Crystal, Space group, Case, Theory, Remark, E_f [eV]
AgLuCs2Cl6, No. 225, "neutral Ag vacancy, 40-atom cell, μ_i = μ_i(pure element)", r2SCAN, doubtful, 1.59
Ga2Cu2Ni2TiHf, No. 115, "neutral Ga-on-Ti antisite, 32-atom cell, μ_i = μ_i(pure element)", r2SCAN, -, 1.55
Ca2MgAg3Al4, P-4m2, "neutral Al-on-Ag antisite (5-fold site), 30-atom cell, from the pure elements", mBEEF, doubtful: it includes the strain energy of another functional's geometry, -0.04
Sc2HfGa5, I4mm, "neutral Ga-on-Hf antisite, 64-atom cell, from the pure elements", HSE06, doubtful: it includes the strain energy of another functional's geometry, 1.20